Computed values

HSE06@PBE gives the (11-20) surface of LiBSe2 (P3m1) (5.3 Å film) an electron affinity of 3.62 eV. r²SCAN+rVV10 predicts that the (11-20) surface of Hf2Zr2N3 (R3m) (6.4 Å film) has a work function of 3.53 eV.